Calculated properties

## MgHg3SO3 [P3m1]
DFT (PBEsol) results
remark: doubtful
elastic constant C44: 2.10 GPa
Poisson's ratio (Hill average): 0.467

## InGaSc2O6 [R3]
MACE-MPA-0 (machine-learned potential) results
elastic constant C44: 70.76 GPa
highest zone-centre vibration of the computed cell: 617.2 cm⁻¹
Poisson's ratio (Hill average): 0.309
longitudinal speed of sound in a polycrystal: 7.109 km/s
transverse speed of sound in a polycrystal: 3.734 km/s
elastic Debye temperature: 545.9 K

## intermetallic Ta3W3Al2 [R32]
PET-OMAD-S (machine-learned potential) results
elastic constant C44: 110.6 GPa

## GeMgO3 [R32]
SevenNet-0 (machine-learned potential) results
elastic constant C44: 84.31 GPa

## lithium gold nitride Li7Au2N3 [R-3m]
DFT (PBE) results
elastic constant C44: 23.24 GPa

## AsCd2MgP [P3m1]
PET-OMat-S (machine-learned potential) results
elastic constant C44: 17.85 GPa

## scandium indium oxide ScInO3 [R3c]
MACE-MPA-0 (machine-learned potential) results
elastic constant C44: 70.87 GPa

## GeSi4C [P3m1]
PET-MAD-S 1.6 (machine-learned potential) results
elastic constant C44: 58.37 GPa
Poisson's ratio (Hill average): 0.240
Vickers hardness (empirical estimate): 9.317 GPa
longitudinal speed of sound in a polycrystal: 7.583 km/s
transverse speed of sound in a polycrystal: 4.435 km/s
elastic Debye temperature: 565.3 K